First-principles data

[revPBE+D3] Sn2Ge2S4Te3Se, nanosheet (remark: doubtful: it includes the strain energy of another functional's geometry): E_mix (reference: SnGeS2Se2 and SnGeS2Te2 sheets of the same type) = 10.84 meV per atom
[revPBE+D3] SnGeS2TeSe, nanosheet (remark: doubtful: it includes the strain energy of another functional's geometry): E_mix (reference: SnGeS2Se2 and SnGeS2Te2 sheets of the same type) = 14.73 meV per atom